When a polar Pca2_1 Hf0.5Zr0.5O2(001) slab between the (110) faces of two tungsten electrodes shorted together (8 cation monolayers, chemically ordered alloy, epitaxially strained bcc W, ideal abrupt monodomain, nonpolar reference cubic fluorite, Ru substituted for the electrode metal in the plane next to the film at the top interface, P pointing into the top interface) is calculated with PBEsol on r2SCAN+rVV10 geometries (remark: not checked against measurements; an electrode reconstructed), the shift of the top interface's electron barrier from the unmodified interface's is 0.44 eV.
When the transition state (TS) of the gas-phase silylation Hf(N(CH3)2)4 + Si2H6 → Hf(N(CH3)2)3(SiH3) + SiH3N(CH3)2 (singlet PES) is calculated with ωB97X-D3(BJ), the Si-N distance (forming bond) is 1.86 Å and the Si-N Mayer bond order (forming bond) is 0.75.
When an added Al atom (bonded to 4 O at 1.76 to 1.89 Å; 1.6 Å into the orthorhombic Hf0.5Zr0.5O2 from the interface) at an O vacancy with 2 Al in place of Hf and Zr beside it (charge +2; 1.2 Å into the orthorhombic Hf0.5Zr0.5O2 from the interface) in a stack of orthorhombic Hf0.5Zr0.5O2(100) on amorphous SiO2 is calculated with hybrid DFT (HSE06) (remark: one small model of the interface; the alloy is an ordered stand-in), the intrinsic-atomic-orbital (IAO) charge of Al (ground state) is 1.27 e.
When O-site N adjacent to a Li interstitial defect in m-hafnium(IV) oxide (charge 0, on the O site with 4 Hf at 2.14 to 2.25 Å, atom: Hf with 6 O at 2.10 to 2.28 Å, 1 N at 2.14 Å and 1 Li at 2.40 Å, 2.1 Å from the defect) is calculated with HSE06 ΔSCF on r2SCAN geometries (remark: such values missed their lab check, which had only other elements; the frozen core may make Hf's shifts 10 to 20% too large), the core-level Hf 4f binding-energy shift (relative to the perfect crystal) is -0.45 eV.
When SiH3N(CH3)2* scission to SiH2N(CH3)2* + H* over Ni-terminated δ-phase Ni2Si (100) (lattice axes b < a < c) carrying 2.9 preadsorbed CH2CHCH2 per nm² (periodic surface cell of 1.05 square nanometres) is calculated with optB88-vdW//rev-vdW-DF2 (remark: the same calculation in rev-vdW-DF2 missed its lab check on clean surfaces' barriers; the layer rearranges into a higher form than its reference, and a lower one may exist; the top lies below the separated reactants or products), the energy of the transition state relative to the gas-phase reactant is -1.34 eV and the energy of the transition state less that on the clean surface, both relative to the gas is 0.64 eV.
We ran r2SCAN on HSE06 geometries on S on C's site next to a vacancy of C in 4H-SiC (P63mc) (4H polytype, charge +1, spin 1/2, on the hexagonal site of C and the quasi-cubic site of C, about Cs symmetry, nucleus: Si with 3 C at 1.88 to 1.91 Å, with the most spin, mean of 2 alike) and found that its net spin on the atom (in its Voronoi cell) is 0.222 electrons.
When polar orthorhombic (Pca21) Hf0.5Zr0.5O2 with Ca on 3.12% of the cation sites and W on 3.12% of the cation sites (stress-free, one quasi-random Hf15Zr15CaWO64 cell, lowest unconstrained path found for polarization reversal in 32 formula units) is calculated with DFT (PBEsol) (remark: not checked against measurements), the switching barrier is 34.5 meV per formula unit.
We ran HSE06 on r2SCAN geometries on a Zn atom (bonded to 4 O at 1.94 to 2.03 Å) (the lower in coupling of 2 such) in amorphous gallium zinc oxide with an atomic Ga:Zn ratio of 1:5 (sample 5, generated by quenching, no defect introduced) (remark: such values missed their lab check; a learned potential made the glass) and found that its quadrupole coupling C_Q of ⁶⁷Zn is 18.7 MHz.